First-principles data

At the DFT (LDA) level, Ba₂Ag₃Se₂S₂ (I4/mmm) (remark: doubtful: it includes the strain energy of another functional's geometry) shows a formation enthalpy of -0.96 eV atom⁻¹.
At the hybrid DFT (HSE06) level, BaMgAgGa (R3m) (remark: doubtful: it includes the strain energy of another functional's geometry) shows a formation enthalpy of -0.28 eV atom⁻¹.
According to DFT (r2SCAN), BaNiGe₃ (I4mm) has a formation enthalpy of -0.45 eV atom⁻¹.
According to SOGGA, IrRh₂Co₂Pt₃ (Fmmm) (remark: doubtful: it includes the strain energy of another functional's geometry) has a formation enthalpy of 0.00 eV atom⁻¹.